DFT results

revTPSS gives monoclinic Mg$_3$Al$_2$N$_4$ (C2/c) (+1.2% uniaxial strain along [100]) a calculated electronic band gap of 2.84 eV. PBE0 gives hexagonal H$_4$NF a calculated electronic band gap of 8.65 eV.